compound  space group  case  functional  remark  result
(11-20)-oriented ordered Ga0.5Al0.5As0.75Sb0.25 surface  R3m  8.3 Å thick film  DFT-PBE  -  average nearest-neighbor distance ⟨d_NN⟩ 2.497 Å; slab thickness between the outermost nuclei 7.377 Å; shortest nearest-neighbor distance 2.453 Å
(100)-oriented FePdSi2Zr surface  I-4m2  5.8 Å thick film  DFT-PBE  doubtful  average nearest-neighbor distance ⟨d_NN⟩ 2.410 Å; slab thickness between the outermost nuclei 4.404 Å; shortest nearest-neighbor distance 2.264 Å
(010)-oriented ordered Mg0.4Cd0.2Hg0.4S0.4Te0.6 surface  Cm  6.5 Å thick film  DFT (LDA)  -  average nearest-neighbor distance ⟨d_NN⟩ 2.557 Å; slab thickness between the outermost nuclei 5.049 Å; shortest nearest-neighbor distance 2.372 Å
tetragonal zircon BiVO4  I41/amd  (110) surface, 5.2 Å film  DFT-PBE  -  average nearest-neighbor distance ⟨d_NN⟩ 1.809 Å; slab thickness between the outermost nuclei 4.540 Å; shortest nearest-neighbor distance 1.657 Å
MoSTe  Cm  sheet, 3 layers  PBE+D3(BJ)  -  average nearest-neighbor distance ⟨d_NN⟩ 2.502 Å; distance between the outermost atomic planes 17.11 Å; average layer spacing d_avg 6.689 Å
(110)-oriented rock-salt BaTe surface  -  4.9 Å thick film  DFT-PBEsol  -  average nearest-neighbor distance ⟨d_NN⟩ 3.285 Å; slab thickness between the outermost nuclei 2.413 Å; shortest nearest-neighbor distance 3.285 Å
(11-20)-oriented GaGeLi surface  P63mc  6.3 Å thick film  DFT-PBEsol  -  average nearest-neighbor distance ⟨d_NN⟩ 2.602 Å; slab thickness between the outermost nuclei 4.692 Å; shortest nearest-neighbor distance 2.518 Å
Cu2S  -  film, in (001) orientation,, approx. thickness 8 Å, Ag instead of the outermost Cu  DFT-PBEsol  -  average nearest-neighbor distance ⟨d_NN⟩ 2.290 Å; distance between the outermost atomic planes 7.166 Å; minimum distance d_min from a substitution site to any atom in the rest of the slab 2.337 Å
IMoP  P63mc  isolated sheet, 4 monolayers  r2SCAN+rVV10  -  average nearest-neighbor distance ⟨d_NN⟩ 2.560 Å; distance between the outermost atomic planes 22.52 Å; average layer spacing d_avg 6.352 Å
(110)-oriented cubic Li2S surface  -  4.0 Å thick film  DFT (r2SCAN)  doubtful  average nearest-neighbor distance ⟨d_NN⟩ 2.362 Å; shortest nearest-neighbor distance 2.362 Å
HfSiC2  -  (11-20) film, about 10 Å thick (on the ordered crystal's own axes), with Ta for the outermost Hf  DFT-PBEsol  -  average nearest-neighbor distance ⟨d_NN⟩ 1.926 Å; distance between the outermost atomic planes 8.346 Å; minimum distance d_min from a substitution site to any atom in the rest of the slab 1.990 Å
(100)-oriented CoSi3Th surface  I4mm  8.3 Å thick film  DFT (r2SCAN)  -  average nearest-neighbor distance ⟨d_NN⟩ 2.398 Å; slab thickness between the outermost nuclei 6.410 Å; shortest nearest-neighbor distance 2.166 Å